monoclinic C2H6Zn (space group P21/c, no. 14), 1 GPa by PBEsol+D3(BJ) => calculated lowest direct bandgap 4.357 eV
hexagonal CaINSr (space group P63mc, no. 186) by DFT-HSE06 => calculated lowest direct bandgap 3.204 eV, Hill shear modulus 29.73 GPa, Hill-averaged Young's modulus 74.29 GPa, total energy with respect to the R-3m structure -1.53 meV atom⁻¹, VRH Poisson's ratio 0.249, longitudinal sound speed in the polycrystalline material 4.454 km/s
Ti4InSiN2 (space group P-6m2) by PET-MAD-S 1.6 (machine-learned potential) => Hill shear modulus 99.31 GPa, Hill-averaged Young's modulus 243.2 GPa, C11 258.4 GPa, C12 80.52 GPa, C13 95.31 GPa, C33 266.9 GPa
tetragonal Ag5F4I (space group I4/m, no. 87), under biaxial strain of +2.25% in the (001) plane by DFT-HSE06 => calculated lowest direct bandgap 2.281 eV, strain-induced change in total energy 4.884 meV atom⁻¹, mean in-plane stress (negative in compression) 1.994 GPa
monoclinic As2Be4NaP (space group C2/m, no. 12) by DFT-HSE06 => ΔE_f -0.32 eV/atom
orthorhombic AgCNSe (space group Pnnm, no. 58) by MACE-MPA-0 (machine-learned potential) (remark: without LO-TO splitting) => highest-frequency Γ mode without LO–TO splitting 2151 cm⁻¹
anti-Ruddlesden–Popper As2Ca4O (space group I4/mmm, no. 139), +1.5% biaxial strain parallel to (100), zero out-of-plane strain by vdW-DF-cx => calculated lowest direct bandgap 1.476 eV
monoclinic FeSbTe (space group P21/c, no. 14), +2.25% strain applied along the [100] axis by DFT-r2SCAN (remark: doubtful) => conduction-band effective mass 1.49 mₑ
rhombohedral CO2 (space group R-3c, no. 167), 1 GPa by DFT-r2SCAN => conduction-band effective mass 0.70 mₑ
trigonal AgInNi2Sb (space group P3m1, no. 156) by DFT-PBEsol => calculated band-gap energy 0.00 eV
monoclinic AsLa3OS2 (space group C2/m, no. 12) by DFT-r2SCAN => volume per atom 25.3 Å3/atom
monoclinic C4H10F4GeS2 (space group P21/c, no. 14) by PBEsol+D3(BJ) (remark: doubtful) => conduction-band effective mass 3.53 mₑ
NbCu2 (space group I4/mmm) by optB88-vdW => DOS within ~0.2 eV of E_F 0.734 states/eV per atom, mean carrier speed at the Fermi energy 5.457 10⁵ m/s
In3PSb2 (space group P4/mmm) by DFT-HSE06 => calculated band-gap energy 0.00 eV
FeCo2Ni9 (space group P4/mmm) by DFT-HSE06 => calculated band-gap energy 0.00 eV
monoclinic BiInO2 (space group C2/c, no. 15) by DFT-PBEsol => ΔE_f -1.20 eV/atom